Calculated properties

According to r2SCAN+rVV10, a vacuum-separated HfO₂ (1̄11) slab containing 5 cation layers and constructed from the monoclinic structure (space group P21/c) (under -1.5% biaxial strain, clean surfaces) (remark: not checked against measurements) has a mean cation Bader charge in cation layer 1 (counted from the surface, mean of both faces) of 2.62 e, a mean cation Bader charge in cation layer 2 (counted from the surface, mean of both faces) of 2.65 e and a mean cation Bader charge in cation layer 3 (counted from the surface, mean of both faces) of 2.65 e.